Simulation summary

compound  symmetry  method  result
Sc4As3P  Cmmm  r²SCAN  average QTAIM charge of Sc 1.69 e; average QTAIM charge of As -1.66 e; average QTAIM charge of P -1.76 e
Li2RhCl6  P21/c  r²SCAN  average QTAIM charge of Li 0.92 e; average QTAIM charge of Rh 1.17 e; average QTAIM charge of Cl -0.50 e
HfTi5Fe4  P4/mmm  r²SCAN  average QTAIM charge of Hf -0.33 e; average QTAIM charge of Ti 1.17 e; average QTAIM charge of Fe -1.37 e
W3CoB3  Cmcm  r²SCAN  average QTAIM charge of W 0.88 e; average QTAIM charge of Co -0.26 e; average QTAIM charge of B -0.79 e
VHTe2  R3m  r²SCAN+rVV10  average QTAIM charge of V 1.19 e; average QTAIM charge of H -0.43 e; average QTAIM charge of Te -0.38 e
LiTiO2  P-1  r²SCAN+U  average QTAIM charge of Li 0.91 e; average QTAIM charge of Ti 1.99 e; average QTAIM charge of O -1.45 e
Rb2NiF4  I4/mmm  r²SCAN+U  average QTAIM charge of Rb 0.90 e; average QTAIM charge of Ni 1.48 e; average QTAIM charge of F -0.82 e
Hf6CuIn2  P-62m  r²SCAN  average QTAIM charge of Hf 0.83 e; average QTAIM charge of Cu -1.98 e; average QTAIM charge of In -1.50 e
CaNiGa4  Cmcm  r²SCAN  average QTAIM charge of Ca 1.33 e; average QTAIM charge of Ni -0.72 e; average QTAIM charge of Ga -0.15 e
Li15MgCd4  P4/mmm  r²SCAN  average QTAIM charge of Li 0.84 e; average QTAIM charge of Mg -2.24 e; average QTAIM charge of Cd -2.52 e
HfCo4Al  F-43m  r²SCAN  average QTAIM charge of Hf 1.51 e; average QTAIM charge of Co -0.65 e; average QTAIM charge of Al 1.09 e
InO(OH)  Pmn21  r²SCAN  average QTAIM charge of In 1.98 e; average QTAIM charge of O -1.30 e; average QTAIM charge of H 0.63 e